| Crystal | Space group | Case | Method | Remark | Result |
|---|---|---|---|---|---|
| Ge6S5Se | P2/m | - | SevenNet-0 (machine-learned potential) | - | ΔE_f -0.16 eV per atom |
| TaS₂ | - | freestanding sheet | CHGNet 0.3.0 (machine-learned potential) | without LO-TO splitting | highest phonon wavenumber at q = 0 (without LO–TO splitting) 336 cm-1 |
| As₂Te₃ | - | freestanding sheet, -0.75% uniaxial strain along a shortest lattice vector | PBEsol+D3(BJ) | - | ionisation energy 4.70 eV |
| Pb2FeBiO6 | Fm-3m | at 2.5 GPa | PBEsol | not the ground state; doubtful: the k-mesh, or the interpolation on it, may be too coarse | net magnetization 0.29 μ_B/atom |